The (11-20) surface of InAlPSb (space group P3m1) (8.5 Å film) was studied in r²SCAN, where its conduction band minimum below the vacuum level equals 3.8 eV.
Within r²SCAN+D3(BJ), Se_{S} (2-fold site) in KAsS₃ (space group P1, No. 1) (on 1 of 18 sublattice sites) is found to have a ΔE_sub of 0.2 eV.
Within r²SCAN+D3(BJ)-ATM, a neutral Sb vacancy (next to 2 Al and 2 In) in In3AlSb4 (space group Amm2) (32-atom cell) is found to have a total spin magnetic moment of the cell of 1 μ_B and a max. atomic spin moment m_s of 0.143 μ_B.
Within r²SCAN, Sr_{Ca} in CaMnF₆ (calcium manganese fluoride) (space group P312, No. 149) (on 1 of 6 sublattice sites) is found to have an a-axis lattice constant of 5.111 Å, a c lattice constant of 4.871 Å, an average of the 6 shortest interatomic distances from the doping site of 2.415 Å and an atomic volume change ΔΩ/Ω_0 of 2.021 %.
the (0001) iridium surface (space group P6₃/mmc, No. 194) (slab thickness = 4.4 Å) was studied in WC, where its density of states within about 0.2 eV of the Fermi energy equals 1.527 states/eV per atom.
Rb₄KI₅ (rubidium potassium iodide) (space group I4/mmm, No. 139) was studied in r²SCAN+SOC (remark: doubtful: it includes the strain energy of another functional's geometry), where its enthalpy of formation equals -1.8 eV/atom.
Within PET-OMat-S (machine-learned potential), neutral V_{Y} in YMn₂Ge₂ (yttrium manganese germanide) (space group I4/mmm, No. 139) (25-atom supercell, referenced to the pure elements) is found to have a formation energy E_f of 3.7 eV.
Within MACE-MPA-0 (machine-learned potential), Ti_{Zn} in zinc-blende ZnS (space group F4̄3m, No. 216) (on 1 of 16 sublattice sites) is found to have a ΔE_sub of 0.1 eV.
Within HSE, Bi substituting for Se (site 1 of 2) in BeCdSe2 (space group Pna21) (1 in 16) is found to have a calculated largest energy gap near the Fermi level of 1.092 eV, a calculated gap between the highest occupied and lowest unoccupied levels of 0.754 eV, a total spin magnetic moment of the cell of 1 μ_B and a max. atomic spin moment m_s of 0.197 μ_B.
Within MACE-MPA-0 (machine-learned potential), Sr₂GaNbO₆ (strontium gallium niobium oxide) (space group I4/m, No. 87) is found to have a frequency of the lowest Γ-point optical mode (negative values denote imaginary frequencies) of -35.40 cm^-1.
Within HSE12, a (111)-oriented surface of Sc₆Sn₂N (scandium tin nitride) (space group Fm3̄m, No. 225) (slab thickness = 5.1 Å) (remark: doubtful: it includes the strain energy of another functional's geometry) is found to have a surface formation energy of 1.1 J m⁻².
BaLaAl₂O₆ (barium lanthanum aluminum oxide) (space group Fm3̄m, No. 225) was studied in TM, where its density of states within about 0.4 eV of the Fermi energy equals 0.629 states/eV per atom.